Crystal  System  Theory  Remark  Result
amorphous In-Ga-Zn-O (In:Ga:Zn = 1:2:1)  O atom (bonded to 2 Ga and 1 Zn at 1.84 to 1.97 Å), pristine, quenched model 2  HSE06 on r²SCAN geometries  such values missed their lab check; a learned potential made the glass; the sign means little, as η is near 1  ¹⁷O quadrupole coupling C_Q (eQV_zz/h) 5.66 MHz
InGaZnO$_{4}$ (amorphous, low density, 4.75 g/cm³)  O atom (neighbours Ga at 1.84 Å (which has 4 O), In at 2.09 Å (4 O), In at 2.14 Å (5 O); 2.75 Å from the defect) at an O vacancy (charge +2; the missing O was bonded to 2 In and 1 Ga; nearest metals In at 2.1 Å, In at 2.3 Å, Ga at 2.7 Å, Ga at 3.3 Å and Ga at 3.9 Å)  r²SCAN  such values missed their lab check; a learned potential made the glass  ¹⁷O quadrupole coupling C_Q (eQV_zz/h) 6.16 MHz; quadrupolar asymmetry 0.33
non-crystalline In-Ga oxide of metal composition In:Ga = 1:5  O atom (bonded to 3 Ga; 3.63 Å from the defect) at interstitial H (charge +1; as a hydroxyl; nearest metals Ga at 2.5 Å, Ga at 2.5 Å, Ga at 2.7 Å, Ga at 2.8 Å and Ga at 3.1 Å)  LAK on r²SCAN geometries  such values missed their lab check; a learned potential made the glass  ¹⁷O quadrupole coupling C_Q (eQV_zz/h) 5.50 MHz
amorphous In-Zn oxide (In:Zn = 1:3)  O atom (bonded to 1 In and 2 Zn; to 1 In and 3 Zn without the defect; 2.95 Å from the defect) at an O vacancy holding one H (charge -1; as H on metal; the missing O was bonded to 1 In and 3 Zn; nearest metals Zn at 1.5 Å, Zn at 2.0 Å, Zn at 2.1 Å, In at 2.1 Å and In at 3.5 Å)  HSE06 on r²SCAN geometries  such values missed their lab check; a learned potential made the glass; it may ionize in a larger cell; metals trap two of the electrons, and in HSE06 such forms are almost never as stable as charge +1  ¹⁷O quadrupole coupling C_Q (eQV_zz/h) -3.14 MHz
non-crystalline Ga-Zn oxide of metal composition Ga:Zn = 1:2  O atom (bonded to 4 Zn at 1.94 to 2.00 Å) (the lower in coupling of 2 such), pristine, quenched model 2  LAK on r²SCAN geometries  such values missed their lab check; a learned potential made the glass  ¹⁷O quadrupole coupling C_Q (eQV_zz/h) -2.15 MHz
amorphous In-Ga-Zn oxide (In:Ga:Zn = 1:3:2)  O atom (bonded to 1 In, 1 Ga and 1 Zn at 1.86 to 2.16 Å), defect-free, quenched sample 3  HSE06 on r²SCAN geometries  such values missed their lab check; a learned potential made the glass  ¹⁷O quadrupole coupling C_Q (eQV_zz/h) 5.48 MHz
amorphous In-Ga-Zn-O (In:Ga:Zn = 1:1:4)  O atom (bonded to 1 Ga and 2 Zn at 1.81 to 2.02 Å), pristine, quenched model 2  LAK on r²SCAN geometries  such values missed their lab check; a learned potential made the glass  ¹⁷O quadrupole coupling C_Q (eQV_zz/h) -4.05 MHz
amorphous In-Ga-Zn oxide (In:Ga:Zn = 10:1:1)  O atom (bonded to 2 In and 1 Ga at 1.86 to 2.14 Å), defect-free, quenched sample 1  LAK on r²SCAN geometries  such values missed their lab check; a learned potential made the glass  ¹⁷O quadrupole coupling C_Q (eQV_zz/h) 3.80 MHz
amorphous In-Ga-Zn-O (In:Ga:Zn = 2:2:1)  O atom (bonded to 2 In and 2 Ga; to 1 In and 2 Ga without the defect; 3.30 Å from the defect) at interstitial H (charge -1; as H on metal; nearest metals In at 1.7 Å, Ga at 2.5 Å, Ga at 2.6 Å, Ga at 3.3 Å and Ga at 3.3 Å)  LAK on r²SCAN geometries  such values missed their lab check; a learned potential made the glass; the structure isn't a minimum in HSE06; usually not the lowest form at this charge  ¹⁷O quadrupole coupling C_Q (eQV_zz/h) -2.65 MHz
non-crystalline In-Zn oxide of metal composition In:Zn = 1:1  O atom (bonded to 3 In and 1 Zn; 3.98 Å from the defect) at an O vacancy holding two H (charge +2; as one H on metal and a hydroxyl; the missing O was bonded to 3 In and 1 Zn; nearest metals Zn at 1.9 Å, In at 2.2 Å, In at 2.2 Å, In at 2.7 Å and Zn at 3.3 Å)  HSE06 on r²SCAN geometries  such values missed their lab check; a learned potential made the glass; the structure isn't a minimum in HSE06  ¹⁷O quadrupole coupling C_Q (eQV_zz/h) -2.46 MHz
non-crystalline In-Ga oxide of metal composition In:Ga = 1:1  O atom (bonded to 3 In and 1 Ga; 3.20 Å from the defect) at interstitial H (charge -1; as a hydroxyl; nearest metals Ga at 2.3 Å, In at 2.5 Å, In at 2.7 Å, In at 2.7 Å and In at 2.9 Å)  HSE06 on r²SCAN geometries  such values missed their lab check; a learned potential made the glass; metals trap two of the electrons, and in HSE06 such forms are almost never as stable as charge +1  ¹⁷O quadrupole coupling C_Q (eQV_zz/h) 3.96 MHz
non-crystalline Ga-Zn oxide of metal composition Ga:Zn = 1:5  O atom (bonded to 1 Ga and 2 Zn at 1.83 to 2.00 Å), pristine, quenched model 2  LAK on r²SCAN geometries  such values missed their lab check; a learned potential made the glass  ¹⁷O quadrupole coupling C_Q (eQV_zz/h) 4.61 MHz
non-crystalline In-Ga oxide of metal composition In:Ga = 3:1  O atom (bonded to 1 In and 2 Ga; to 2 In and 1 Ga without the defect; 2.46 Å from the defect) at an O vacancy holding one H (charge -1; as H on metal; the missing O was bonded to 2 In and 1 Ga; nearest metals In at 2.0 Å, In at 2.0 Å, In at 3.4 Å, In at 3.4 Å and In at 3.5 Å)  r²SCAN  such values missed their lab check; a learned potential made the glass; metals trap two of the electrons, and in HSE06 such forms are almost never as stable as charge +1  ¹⁷O quadrupole coupling C_Q (eQV_zz/h) 5.55 MHz; quadrupolar asymmetry 0.29
non-crystalline In-Ga oxide of metal composition In:Ga = 2:1  O atom (bonded to 2 In and 2 Ga; 2.71 Å from the defect) at an O vacancy (charge 0; the missing O was bonded to 1 In and 2 Ga; nearest metals Ga at 2.0 Å, In at 2.1 Å, Ga at 2.3 Å, In at 2.4 Å and In at 3.2 Å)  LAK on r²SCAN geometries  such values missed their lab check; a learned potential made the glass  ¹⁷O quadrupole coupling C_Q (eQV_zz/h) 3.53 MHz
amorphous In-Ga-Zn-O (In:Ga:Zn = 3:1:1)  O atom (bonded to 3 Ga; 3.03 Å from the defect) at an O vacancy (charge 0; the missing O was bonded to 2 In and 2 Zn; nearest metals In at 1.7 Å, Zn at 2.1 Å, In at 2.2 Å, Zn at 2.6 Å and Ga at 3.2 Å)  LAK on r²SCAN geometries  such values missed their lab check; a learned potential made the glass  ¹⁷O quadrupole coupling C_Q (eQV_zz/h) 5.64 MHz
In$_{2}$O$_{3}$ in the amorphous state  O atom (bonded to 4 In at 2.09 to 2.16 Å), pristine, quenched model 4  LAK on r²SCAN geometries  such values missed their lab check; a learned potential made the glass  ¹⁷O quadrupole coupling C_Q (eQV_zz/h) 1.48 MHz
non-crystalline Ga-Zn oxide of metal composition Ga:Zn = 1:1  O atom (bonded to 1 Ga and 3 Zn; 3.09 Å from the defect) at an O vacancy (charge 0; the missing O was bonded to 1 Ga and 3 Zn; nearest metals Zn at 1.5 Å, Ga at 1.7 Å, Zn at 1.8 Å, Zn at 2.5 Å and Ga at 3.3 Å)  LAK on r²SCAN geometries  such values missed their lab check; a learned potential made the glass  ¹⁷O quadrupole coupling C_Q (eQV_zz/h) -2.33 MHz
amorphous In-Ga-Zn-O (In:Ga:Zn = 2:3:1)  O atom (bonded to 1 In and 2 Ga; 3.91 Å from the defect) at an O vacancy holding one H (charge -1; as H on metal; the missing O was bonded to 1 In and 2 Ga; nearest metals Ga at 1.8 Å, Ga at 1.8 Å, In at 2.1 Å, Ga at 3.6 Å and Ga at 3.6 Å)  LAK on r²SCAN geometries  such values missed their lab check; a learned potential made the glass; it may ionize in a larger cell; metals trap two of the electrons, and in HSE06 such forms are almost never as stable as charge +1  ¹⁷O quadrupole coupling C_Q (eQV_zz/h) 5.87 MHz
amorphous In-Ga-Zn-O (In:Ga:Zn = 4:2:3)  O atom (bonded to 2 In and 1 Zn; 3.43 Å from the defect) at interstitial H (charge -1; as a hydroxyl; nearest metals In at 2.6 Å, In at 2.8 Å, Zn at 2.8 Å, In at 2.9 Å and Zn at 3.0 Å)  HSE06 on r²SCAN geometries  such values missed their lab check; a learned potential made the glass; it may ionize in a larger cell; metals trap two of the electrons, and in HSE06 such forms are almost never as stable as charge +1  ¹⁷O quadrupole coupling C_Q (eQV_zz/h) 5.12 MHz
Ga$_{2}$O$_{3}$ in the amorphous state  O atom (bonded to 3 Ga at 1.84 to 2.01 Å), pristine, quenched model 4  HSE06 on r²SCAN geometries  such values missed their lab check; a learned potential made the glass  ¹⁷O quadrupole coupling C_Q (eQV_zz/h) 5.93 MHz
amorphous In-Ga-Zn-O (In:Ga:Zn = 5:1:3)  O atom (bonded to 2 In, 1 Ga and 1 Zn; 3.87 Å from the defect) at interstitial H (charge +1; as a hydroxyl; nearest metals Zn at 2.3 Å, In at 2.6 Å, In at 2.7 Å, In at 2.7 Å and Zn at 3.0 Å)  r²SCAN  such values missed their lab check; a learned potential made the glass  ¹⁷O quadrupole coupling C_Q (eQV_zz/h) 1.14 MHz; quadrupolar asymmetry 0.21
amorphous In-Ga-Zn-O (In:Ga:Zn = 5:1:6)  O atom (bonded to 1 In and 3 Zn; 2.81 Å from the defect) at interstitial H (charge -1; as H on metal; nearest metals Zn at 1.7 Å, Zn at 1.7 Å, Zn at 1.8 Å, In at 2.9 Å and Zn at 3.3 Å)  r²SCAN  such values missed their lab check; a learned potential made the glass; usually not the lowest form at this charge; includes a lasting rearrangement of the glass  ¹⁷O quadrupole coupling C_Q (eQV_zz/h) -3.62 MHz; quadrupolar asymmetry 0.46
amorphous In-Ga-Zn oxide (In:Ga:Zn = 2:1:1)  O atom (bonded to 1 In and 2 Ga; 2.74 Å from the defect) at an O vacancy holding one H (charge +1; as H on metal; the missing O was bonded to 3 In and 1 Ga; nearest metals In at 2.0 Å, Ga at 2.0 Å, In at 2.7 Å, In at 3.3 Å and Ga at 3.6 Å)  HSE06 on r²SCAN geometries  such values missed their lab check; a learned potential made the glass  ¹⁷O quadrupole coupling C_Q (eQV_zz/h) 5.19 MHz
amorphous In-Ga-Zn-O (In:Ga:Zn = 4:1:1)  O atom (bonded to 1 In, 2 Ga and 1 Zn; 3.03 Å from the defect) at an O vacancy (charge +2; the missing O was bonded to 1 In, 1 Ga and 2 Zn; nearest metals In at 2.3 Å, Zn at 2.4 Å, Zn at 2.5 Å, Ga at 3.1 Å and Zn at 3.2 Å)  r²SCAN  such values missed their lab check; a learned potential made the glass; includes a lasting rearrangement of the glass  ¹⁷O quadrupole coupling C_Q (eQV_zz/h) 4.28 MHz; quadrupolar asymmetry 0.11
amorphous In-Ga-Zn oxide (In:Ga:Zn = 1:3:6)  O atom (bonded to 2 In, 1 Ga and 1 Zn; 3.51 Å from the defect) at an O vacancy (charge +2; the missing O was bonded to 1 Ga and 3 Zn; nearest metals Zn at 2.1 Å, Zn at 2.4 Å, Ga at 2.5 Å, Ga at 2.9 Å and Zn at 3.2 Å)  r²SCAN  such values missed their lab check; a learned potential made the glass; the structure isn't a minimum in HSE06; includes a lasting rearrangement of the glass  ¹⁷O quadrupole coupling C_Q (eQV_zz/h) -2.11 MHz; quadrupolar asymmetry 0.78
amorphous In-Ga-Zn-O (In:Ga:Zn = 1:1:2)  O atom (bonded to 3 In and 1 Zn; 2.87 Å from the defect) at an O vacancy holding one H (charge -1; as H on metal; the missing O was bonded to 3 In and 1 Zn; nearest metals Zn at 1.9 Å, In at 2.2 Å, In at 2.6 Å, In at 3.1 Å and Zn at 3.7 Å)  HSE06 on r²SCAN geometries  such values missed their lab check; a learned potential made the glass; metals trap two of the electrons, and in HSE06 such forms are almost never as stable as charge +1; includes a lasting rearrangement of the glass  ¹⁷O quadrupole coupling C_Q (eQV_zz/h) 1.22 MHz
amorphous In-Ga-Zn-O (In:Ga:Zn = 3:1:2)  O atom (bonded to 1 In, 1 Ga and 2 Zn; 3.56 Å from the defect) at interstitial H (charge -1; as a hydroxyl; nearest metals Ga at 2.4 Å, In at 2.6 Å, Zn at 2.7 Å, In at 2.7 Å and In at 2.9 Å)  r²SCAN  such values missed their lab check; a learned potential made the glass; metals trap two of the electrons, and in HSE06 such forms are almost never as stable as charge +1; includes a lasting rearrangement of the glass  ¹⁷O quadrupole coupling C_Q (eQV_zz/h) -2.10 MHz; quadrupolar asymmetry 0.64
amorphous In-Zn oxide (In:Zn = 1:5)  O atom (bonded to 1 In and 3 Zn at 2.00 to 2.18 Å), defect-free, quenched sample 1  r²SCAN with semicore states  such values missed their lab check; a learned potential made the glass  ¹⁷O quadrupole coupling C_Q (eQV_zz/h) 5.82 MHz
non-crystalline In-Zn oxide of metal composition In:Zn = 1:2  O atom (bonded to 1 In and 3 Zn; 2.98 Å from the defect) at an O vacancy (charge +2; the missing O was bonded to 2 In and 2 Zn; nearest metals In at 2.2 Å, Zn at 2.3 Å, Zn at 2.4 Å, In at 2.6 Å and Zn at 3.4 Å)  HSE06 on r²SCAN geometries  such values missed their lab check; a learned potential made the glass; includes a lasting rearrangement of the glass  ¹⁷O quadrupole coupling C_Q (eQV_zz/h) -3.88 MHz
amorphous In-Ga-Zn-O (In:Ga:Zn = 2:1:2)  O atom (bonded to 2 In and 2 Zn; to 3 In and 1 Zn without the defect; 2.55 Å from the defect) at interstitial H (charge -1; as H on metal; nearest metals In at 1.8 Å, Zn at 1.8 Å, In at 3.0 Å, Zn at 3.1 Å and Zn at 3.2 Å)  HSE06 on r²SCAN geometries  such values missed their lab check; a learned potential made the glass; usually not the lowest form at this charge  ¹⁷O quadrupole coupling C_Q (eQV_zz/h) -4.44 MHz
non-crystalline In-Zn oxide of metal composition In:Zn = 5:1  O atom (bonded to 3 In and 1 Zn; 3.04 Å from the defect) at an O vacancy (charge +2; the missing O was bonded to 1 In and 2 Zn; nearest metals In at 2.4 Å, Zn at 2.4 Å, Zn at 2.7 Å, In at 3.6 Å and In at 3.7 Å)  LAK on r²SCAN geometries  such values missed their lab check; a learned potential made the glass  ¹⁷O quadrupole coupling C_Q (eQV_zz/h) -1.88 MHz